* tetragonal Cu4Nb4Si4Ta (space group I4/m), Cu-site Ag (Ag_Cu), 1 of 8 replaced: HSE06 substitutional energy 1.03 eV
* Fr2AgAsBr6 (space group Fm-3m), Cs substituting for Fr, 1 in 8: PET-MAD-S 1.6 (machine-learned potential) substitutional energy -0.03 eV
* CsMg4Bi3 (space group P4/mmm), In substituting for Mg, 1 in 16: HSE06 (remark: doubtful) substitutional energy 1.18 eV
* trigonal AgInNi2 (space group P-3m1), In-site Sn (Sn_In) (6-fold site), 1 of 9 replaced: PET-MAD-S 1.6 (machine-learned potential) substitutional energy -0.20 eV
* tetragonal ordered MgSn0.5Si0.5P2 (space group I-4), Sn-site Ga (Ga_Sn), 1 of 8 replaced: HSE06 substitutional energy 0.74 eV
* orthorhombic CuPd3Y4 (space group Pmm2), Y-site Sc (Sc_Y) (next to 7 Pd), 1 of 16 replaced: PET-OMat-S (machine-learned potential) substitutional energy 0.25 eV
* MnFe4Pt3Ni2 (space group C2/m), Cu substituting for Ni, 1 in 6: BEEF-vdW (remark: doubtful: it includes the strain energy of another functional's geometry) substitutional energy 0.30 eV
* GaPSe4 (space group P-42c), Sb substituting for Se, 1 in 32: TM (remark: doubtful: it includes the strain energy of another functional's geometry) substitutional energy 1.38 eV
* Ga8Te4SeS3 (space group Pm), P substituting for Te (site 4 of 4), 1 in 8: rVV10 substitutional energy 0.78 eV
* tetragonal HfRh9Sc2 (space group P4/mmm), Sc-site Lu (Lu_Sc), 1 of 8 replaced: PBEsol substitutional energy 0.36 eV
* MgCdZn2Te4 (space group P3m1), Bi substituting for Te (next to 4 Zn), 1 in 16: WC (remark: doubtful: it includes the strain energy of another functional's geometry) substitutional energy 1.87 eV
* monoclinic Co3MgO6 (space group C2/m), Co-site Rh (Rh_Co) (site 1 of 2), 1 of 9 replaced: r2SCAN substitutional energy 1.45 eV
* Zn2In3AlO8 (space group R-3m), Pb substituting for In, 1 in 6: r2SCAN+rVV10 (remark: doubtful: it includes the strain energy of another functional's geometry) substitutional energy 3.25 eV
* hexagonal Au2MgY (space group P6_3/mmc), Mg-site Ag (Ag_Mg), 1 of 8 replaced: LDA (remark: doubtful: it includes the strain energy of another functional's geometry) substitutional energy 0.86 eV
* tetragonal AlTa2W (space group P4/mmm), Al-site Ge (Ge_Al), 1 of 8 replaced: r2SCAN substitutional energy 0.26 eV
* Ta2W3TiC6 (space group P4mm), V substituting for Ta (site 2 of 2), 1 in 8: PET-MAD-S 1.6 (machine-learned potential) substitutional energy 0.02 eV
* rhombohedral Co3CrMg2S8 (space group R-3m), Co-site Sn (Sn_Co), 1 of 6 replaced: r2SCAN (remark: not the ground state) substitutional energy 0.29 eV
* tetragonal BeHg3S4 (space group I-42m), Hg-site Cd (Cd_Hg) (site 1 of 2), 1 of 24 replaced: r2SCAN+D4 substitutional energy -1.16 eV
* tetragonal Ir2NbTiY (space group I-4m2), Ir-site Pt (Pt_Ir), 1 of 10 replaced: PET-OMat-S (machine-learned potential) substitutional energy 0.00 eV
* tetragonal CrPd5Te (space group P4/mmm), Te-site P (P_Te), 1 of 4 replaced: MACE-MPA-0 (machine-learned potential) (remark: not the ground state) substitutional energy -0.27 eV
* tetragonal NiP2Zr (space group P4/nmm), P-site Sb (Sb_P) (8-fold site), 1 of 16 replaced: r2SCAN substitutional energy 1.57 eV
* rock-salt BiPu, Pu-site Y (Y_Pu), 1 of 16 replaced: r2SCAN (remark: doubtful: it includes the strain energy of another functional's geometry) substitutional energy -1.75 eV
* rhombohedral Ga2InLa4 (space group R-3m), In-site Mg (Mg_In), 1 of 4 replaced: PBEsol substitutional energy 0.59 eV
* cubic H6IrNaPb (space group F-43m), Ir-site Ni (Ni_Ir), 1 of 4 replaced: PET-OMat-S (machine-learned potential) substitutional energy 2.10 eV